{"formula": "bare TiSi2(001) in the C54 phase", "case": "reaction MoCp2H2 → MoH2(C5H5)* + C5H5* (MoCp2H2 = bis(cyclopentadienyl)dihydridomolybdenum), 1.57 nm² supercell", "xc": "r2SCAN+rVV10", "remark": "not checked against measurements; other bonds change too; the slab has a lower form", "ΔE_rxn (separated reactants → adsorbed products) [eV]": -3.71}
{"formula": "amorphous InGaZnO4", "case": "Zn atom (bonded to 4 O; 3.91 Å from the defect) at an O vacancy holding two H (charge 0; as two H on metals; the missing O was bonded to 1 Ga and 3 Zn; nearest metals Zn at 1.7 Å, Zn at 1.9 Å, Zn at 2.5 Å, Ga at 3.1 Å and In at 3.4 Å)", "xc": "LAK on r2SCAN geometries", "remark": "such values missed their lab check; a learned potential made the glass", "electric quadrupole interaction constant C_Q(⁶⁷Zn) [MHz]": -12.6}
{"formula": "C dangling bond back-bonded to three Si atoms near the interface of SiO2 on the polar (0001) and (000-1) faces of 4H-SiC", "case": "0.8 Å into the 4H-SiC from interface 2, the C face, (000-1), of 4H-SiC against SiO2, total charge 0, reaction: C• + H2 → C-H + H", "xc": "RPBE", "remark": "one path at one site in one model; the products have a lower arrangement; the same calculation in HSE06 missed its lab check", "final-state energy relative to the isolated neutral dangling bond and gas-phase H2 [eV]": 0.86}
{"formula": "H/ML-MoS2 at 1.4 H per nm²", "case": "reaction 1/2 H2(g) → H(surface), 1.40 nm² surface cell", "xc": "rev-vdW-DF2//r2SCAN+rVV10", "remark": "not checked against measurements", "average ΔE of reaction over the coverage range from zero to the present coverage [eV]": 1.47}
{"formula": "MoO2Br2* → MoOBr2* + O* on the Si-terminated Mo3Si(110) surface", "xc": "RPBE//rev-vdW-DF2", "remark": "this method puts whole depositions too far uphill", "reaction energy with each species adsorbed separately [eV]": 0.00}
{"formula": "reaction Co(CH3CH(CH2)CH3)Cl* + H* → CoCl* + CH3CH(CH3)CH3* on Al/Co-terminated CoAl(110)", "xc": "r2SCAN+rVV10//rev-vdW-DF2", "remark": "the same calculation in rev-vdW-DF2 missed its lab check; the energy of spin polarization is rev-vdW-DF2's; the program warned about an electronic state; may be too high, as its change with spin is borrowed; the slab's lower magnetic state isn't used", "activation barrier with respect to the separately adsorbed reactants [eV]": 1.19}
{"formula": "α-cristobalite SiO2(101) with 4.9 single silanols per nm²", "case": "reaction O-Zr(C5H5)(NMe2)2* + H2O + H2O → O-Zr(C5H5)(NMe2)(OH)* + HNMe2 + H2O (co-reactant's ligand exchange; following O-H* + ZrCp(NMe2)3 → O-Zr(C5H5)(NMe2)2* + HNMe2; the grafted Zr is bonded to one O of the surface), 1.63 nm² cell", "xc": "transition-state theory on ωB97M-V//r2SCAN+rVV10", "remark": "r2SCAN+rVV10 missed its lab check on barriers; a higher saddle may lie on the way; the products lie above the transition state", "log10 of the rate constant in s⁻¹ from the adsorbed state at 100 °C": 5.9, "log10 of the rate constant in s⁻¹ from the adsorbed state at 200 °C": 7.4, "log10 of the rate constant in s⁻¹ from the adsorbed state at 300 °C": 8.4, "log10 of the rate constant in s⁻¹ from the adsorbed state at 400 °C": 9.1}
{"formula": "clean TiN(100) vs. a-SiO2 with 4.1 OH/nm²", "case": "initial uptake of MoCl5 after the inhibitor HCOOH (100 Pa; a layer with a one-molecule gap in each cell wherever it stays), 10 Pa precursor partial pressure", "xc": "transition-state theory on rev-vdW-DF2//r2SCAN+rVV10 (no better than guessing on published processes)", "remark": "this method missed its lab check on sticking probabilities; first steps on ideal surfaces, not a film's selectivity; one patch of a glass that a learned potential made; the limits are for a further step that takes 1 s or no time; the slab has a lower form; this approach missed its lab check on selectivity; uptake on SiO2 may be too low; uptake on TiN(100) may be too high", "lower limit of log10 of the uptake rate on TiN(100) over that on SiO2 at 250 °C": 9.1, "upper limit of log10 of the uptake rate on TiN(100) over that on SiO2 at 250 °C": 13.7}
{"formula": "(100)-oriented HfF4 surface", "case": "reaction HfCl2* + F* + SiCl4(g) → HfCl3* + SiFCl3(g) at a top Hf atom (originally bonded to 6 F), 1.52 nm² surface cell", "xc": "rev-vdW-DF2//r2SCAN+rVV10", "remark": "not checked against measurements; a state may be metastable", "reaction energy of ligand uptake [eV]": 0.11}
{"formula": "polar orthorhombic Hf0.5Zr0.5O2 with Ti substituting for 6.25% of the cations", "case": "(001) thin film under +1% biaxial strain, one quasirandom Hf15Zr15Ti2O64 supercell", "xc": "r²SCAN", "remark": "not checked against measurements", "a-axis lattice parameter [angstrom]": 5.318, "lattice constant b [angstrom]": 5.081, "unit-cell edge c [angstrom]": 5.042}
{"formula": "zinc blende Al0.75Sc0.25N with compensating vacancies on 4.17% of the cation sites and compensating vacancies on 4.17% of the N sites", "case": "stress-free, one quasi-random Al34Sc12N46 cell", "xc": "GGA-PBEsol", "remark": "not checked against measurements", "relative energy (wurtzite phase = 0) [meV per formula unit]": 108.0}
{"formula": "sinoite (disilicon dinitride oxide)", "case": "B-on-Si substitution neighboring an O vacancy, charge 0, spin 1/2, about C1 symmetry, nucleus: O with 2 Si at 1.62 Å, 3.78 Å from the atom with the most spin", "xc": "HSE", "principal component of A(¹⁷O) with the smallest absolute value [MHz]": -4.74, "intermediate-magnitude principal value of the ¹⁷O hyperfine tensor [MHz]": -4.82, "principal component of A(¹⁷O) with the largest absolute value [MHz]": -6.15, "core-polarization contribution to the ¹⁷O isotropic hyperfine coupling constant [MHz]": 0.20}
{"formula": "oxygen vacancy (V_O) close to the interface between amorphous Al2O3 and amorphous InGaZn4O7", "case": "distance to interface 2 = 0.4 Å, in a-Al2O3, nearest neighbors 2 × Al, 1 × In", "xc": "r²SCAN", "remark": "one site in one model; shallow levels aren't counted; a nearby site is lower; a lower state of another sort isn't counted; includes a wider rearrangement of the stack; a lower structure may be missing", "equilibrium charge state over the entire bandgap of amorphous InGaZn4O7 [e]": 2}
{"formula": "monoclinic hafnium oxide", "sg": "No. 14", "case": "Sn-on-Hf substitution, overall spin moment 1 μB when the defect charge is +1, 0 μB when it is 0", "xc": "DD-r2SCAN", "remark": "the host also self-traps holes; such values missed their lab check", "vertical absorption energy for exciting a valence band electron to the defect at charge +1 [eV]": 1.98}
{"formula": "hexagonal lanthanum oxide", "case": "O self-interstitial, in the q = -2 charge state", "xc": "r²SCAN", "remark": "such values missed their lab check, which had only other elements", "average change in lanthanum 3d binding energy from its perfect-crystal value for 6 atoms 2.6 Å from the defect center (initial-state approximation) [eV]": -0.09, "average change in lanthanum 3d binding energy from its perfect-crystal value for 6 atoms 4.9 Å from the defect center (initial-state approximation) [eV]": -0.39}
{"formula": "aluminum-doped HfO2/SiO2 on (001) silicon", "case": "Si dangling bond (backed by two Si and one O) (charge 0; spin moment 1 μB; 0.5 Å into the Si from the Si/SiO2 interface at the channel's lower face; nearest its centre are Si at 0.0 Å, O at 1.7 Å and Si at 2.3 Å) in a stack", "xc": "PBEsol on HSE06 geometries", "remark": "atoms' shifts narrowly missed their lab check; one small model of the interface", "defect-induced initial-state ΔE_B(Si 2p) for one atom at a distance of 3.8 Å from the defect center [eV]": 0.00, "defect-induced Si 2p core-level binding energy shift (initial-state approximation, mean of 2 atoms at 3.9 Å from the defect centre) [eV]": 0.00, "defect-induced initial-state ΔE_B(Si 2p) for one atom at a distance of 4.0 Å from the defect center [eV]": 0.00, "defect-induced initial-state ΔE_B(O 1s) for one atom at a distance of 4.0 Å from the defect center [eV]": 0.00, "defect-induced O 1s core-level binding energy shift (initial-state approximation, mean of 3 atoms at 4.2 Å from the defect centre) [eV]": 0.01, "defect-induced Si 2p core-level binding energy shift (initial-state approximation, mean of 2 atoms at 4.2 Å from the defect centre) [eV]": 0.01}